According to MACE-MPA-0 (machine-learned potential), Ba3Lu2S6 (I4/mmm) (remark: without LO-TO splitting) has a maximum zone-center phonon frequency (no LO-TO splitting) of 353 cm-1.

According to r2SCAN meta-GGA, NbSi$_{2}$ (Cmcm) (+1.2% biaxial strain in the (001) plane) has a longest center-to-vertex distance in the Nb coordination polyhedron of 3.016 Å and a (001) out-of-plane strain of -0.704 %.